formula	case	method	remark	result
zircon-type HfSiO₄	La_Hf center, net spin 2 μB at charge +1 and 1 μB at charge 0	HISS	the carrier changes its orbital on the way; from an extrapolated curve; such barriers missed their lab check, and real ones can be far lower	classical capture barrier from the configuration-coordinate curves (hole capture at charge 0) 0.11 eV
amorphous In-Ga oxide (In:Ga = 2:1)	O atom (neighbours Ga at 1.88 Å (which has 4 O), In at 2.09 Å (5 O), In at 2.13 Å (5 O); 2.59 Å from the defect) at an O vacancy (charge +2; the missing O was bonded to 4 In; nearest metals In at 2.1 Å, In at 2.2 Å, In at 2.4 Å, In at 2.7 Å and In at 3.2 Å)	HSE06 ΔSCF on r²SCAN geometries	not checked against measurements; a learned potential made the glass; without the cell's charged background, about 0.2 eV higher per unit of positive charge	core-level O 1s binding-energy shift (relative to its element's mean in the defect-free film) 0.36 eV
amorphous indium zinc oxide with an atomic In:Zn ratio of 1:2	In atom (neighbours O at 2.04, 2.09, 2.14, 2.23 and 2.26 Å; nearest metal Zn at 3.03 Å; 3.67 Å from the defect) at an O vacancy with one H 2.4 Å away (charge 0; as H on metal; the missing O was bonded to 2 In and 1 Zn; the metals nearest to the vacant site are In at 1.8 Å, Zn at 1.8 Å, In at 2.4 Å, In at 3.1 Å and Zn at 3.7 Å)	DFT (r2SCAN)	not checked against measurements; a learned potential made the glass; this method's Ga and In couplings were 30 to 70% too small in two measured radicals; the isotropic part lacks core polarization; this form is never the stable one in HSE06	isotropic ¹¹⁵In hyperfine coupling 29.6 MHz; principal ¹¹⁵In hyperfine value (smallest in size) 27.9 MHz; principal ¹¹⁵In hyperfine value (middle in size) 28.6 MHz; principal ¹¹⁵In hyperfine value (largest in size) 32.2 MHz
acetylacetonate adsorbed on Ir(100)	1.86 nm² cell, acac: acetylacetonate	rev-vdW-DF2	not checked against measurements; a forced packing, past saturation	mean formation energy per adsorbate (5.4 per nm², against CH4(g), H2O(g) and H2(g)) 5.52 eV
polar orthorhombic (Pca21) ZrO2	clamped to the polar phase's (101) plane at -1% biaxial strain, in its own lowest orientation	DFT (r2SCAN)	not checked against measurements	shortest edge of the pseudocubic cell 5.021 Å; middle edge of the pseudocubic cell 5.094 Å; longest edge of the pseudocubic cell 5.284 Å
Ni(CH2CHCH2)Cp adsorbed on Si-terminated NiSi2(111) precovered with 5.2 CH3 per nm²	1.15 nm² cell	rev-vdW-DF2	-	net Bader charge on the adsorbate -0.70 e; work function change on adsorption -0.37 eV; highest harmonic wavenumber of the adsorbate 3174 cm-1
the reaction Ru(C6H6)(chd)* → Ru(cyclo[CH2CHCHCHCHCH])(C6H6)* + H* on Ru(10-15)	chd: 1,3-cyclohexadiene	rev-vdW-DF2	this method missed its lab check; an adsorbate's ring lies on the surface, and has nearly left its metal; DFT didn't follow the whole path	activation barrier from the adsorbed reactant 0.42 eV
In-Ga-Zn oxide (amorphous, 2:1:3 metal atomic ratio)	Zn atom (bonded to 4 O; 3.48 Å from the defect) at an O vacancy (charge +2; the missing O was bonded to 2 In and 2 Zn; nearest metals In at 2.4 Å, In at 2.4 Å, Zn at 2.6 Å, Zn at 3.4 Å and Zn at 3.5 Å)	LAK on r²SCAN geometries	such values missed their lab check; a learned potential made the glass	quadrupole coupling C_Q of ⁶⁷Zn 27.9 MHz